Simulation summary

| Formula | Space group | Theory | Calculated smallest direct gap [eV] |
|---|---|---|---|
| lithium indium aluminum telluride (Li3InAl2Te6) | I-4 | MVS | 2.953 |